Computed values

monoclinic HfO2 (P2_1/c, #14), Fe_Hf, ground-state configuration in each charge state / DFT-HSE06 (remark: the spin is unsure; the supercell may bias an open shell's anisotropy; not checked against measurements) / lowest principal value of the elastic dipole (positive if it expands the crystal) (charge 0) -11.0 eV / middle principal value of the elastic dipole (positive if it expands the crystal) (charge 0) -3.9 eV / highest principal value of the elastic dipole (positive if it expands the crystal) (charge 0) 0.8 eV
3C-SiC, Fe_Si, ground-state configuration in each charge state / DFT-HSE06 (remark: the spin is unsure; not checked against measurements) / lowest principal value of the elastic dipole (positive if it expands the crystal) (charge +1, Fermi level at the valence band top) -0.2 eV / middle principal value of the elastic dipole (positive if it expands the crystal) (charge +1, Fermi level at the valence band top) -0.2 eV / highest principal value of the elastic dipole (positive if it expands the crystal) (charge +1, Fermi level at the valence band top) 1.5 eV
diamond cubic Si, (F_i + Sb_Si) complex, ground-state configuration in each charge state / DFT-r2SCAN (remark: the pair may not be bound) / lowest principal value of the elastic dipole (positive if it expands the crystal) (charge +2, Fermi level at the valence band top) 11.5 eV / middle principal value of the elastic dipole (positive if it expands the crystal) (charge +2, Fermi level at the valence band top) 11.6 eV / highest principal value of the elastic dipole (positive if it expands the crystal) (charge +2, Fermi level at the valence band top) 23.8 eV
wurtzite AlN, (C_N + B_Al) complex, ground-state configuration in each charge state / DD-r²SCAN (remark: not checked against measurements) / lowest principal value of the elastic dipole (positive if it expands the crystal) (charge +2, Fermi level at the valence band top) -15.3 eV / middle principal value of the elastic dipole (positive if it expands the crystal) (charge +2, Fermi level at the valence band top) -10.4 eV / highest principal value of the elastic dipole (positive if it expands the crystal) (charge +2, Fermi level at the valence band top) 19.9 eV
sapphire (Al2O3), Mg_i, most stable configuration on the diffusion path / DFT-r2SCAN (remark: not checked against measurements) / lowest principal value of the elastic dipole (positive if it expands the crystal) (charge +2, Fermi level at the valence band top) 6.1 eV / middle principal value of the elastic dipole (positive if it expands the crystal) (charge +2, Fermi level at the valence band top) 6.1 eV / highest principal value of the elastic dipole (positive if it expands the crystal) (charge +2, Fermi level at the valence band top) 40.3 eV